Computed values

With GGA-PBEsol, we obtain for Cu6 Pd1 Pt1 (P4/mmm, No. 123) a volume per atom of 12 Å³ per atom.